First-principles data

HSE06 on r²SCAN geometries run on amorphous InGaZnO4 with a low mass density of 5.53 g cm⁻³, O atom (of a hydroxyl; neighbours In at 2.12 Å (which has 6 O), In at 2.23 Å (5 O), In at 2.58 Å (5 O); H at 0.978 Å; 0.98 Å from the defect) at interstitial H (charge -1; as a hydroxyl; nearest metals Ga at 2.4 Å, In at 2.6 Å, In at 2.7 Å, Ga at 2.7 Å and Ga at 2.9 Å) (remark: such values missed their lab check; a learned potential made the glass; metals trap two of the electrons, and in HSE06 such forms are almost never as stable as charge +1; the sign means little, as η is near 1) finished: ¹⁷O quadrupolar coupling constant C_Q = -4.96 MHz, asymmetry parameter η of the electric field gradient tensor = 0.98